Formula, Symmetry, Case, Method, Remark, Result
Ir2Ga, P2/m, "point defect Pd(Ir) (next to 6 Ga and 7 Ir), 1-in-16 replacement", r2SCAN+rVV10, -, mean density of states in a window of roughly ±0.4 eV centred on EF 0.499 states/eV per atom
Co2Si, Pnma, "Ga substituting for Co (site 2 of 2), 1 in 16", r²SCAN, -, mean density of states in a window of roughly ±0.4 eV centred on EF 0.565 states/eV per atom; spin polarization near the Fermi level -27.09 %; total spin magnetic moment of the cell 9.357 Bohr magnetons; maximum local spin moment 1.111 Bohr magnetons
Ba2CuO3, Immm, "Bi substituting for Cu, 1 in 5", r²SCAN, "doubtful: the average over energy may be far from the value at the Fermi level itself, and can even change the other way", mean density of states in a window of roughly ±0.4 eV centred on EF 0.143 states/eV per atom
TiNiCo2Al10, I4/mmm, -, MS2, -, mean density of states in a window of roughly ±0.4 eV centred on EF 0.395 states/eV per atom
B2 VRu, Pm-3m, "Pt substituting for V, 1 in 16", PBEsol, -, mean density of states in a window of roughly ±0.4 eV centred on EF 1.216 states/eV per atom
Zr2Ti3CrN6, P-1, -, HSE06, -, mean density of states in a window of roughly ±0.4 eV centred on EF 0.291 states/eV per atom; spin polarization near the Fermi level -16.85 %; maximum local spin moment 2.465 Bohr magnetons
SrRh6SiAs3, P-6m2, -, HSE06, -, mean density of states in a window of roughly ±0.4 eV centred on EF 0.337 states/eV per atom
CaMgCu, Pbcm, -, PBEsol, -, mean density of states in a window of roughly ±0.4 eV centred on EF 0.515 states/eV per atom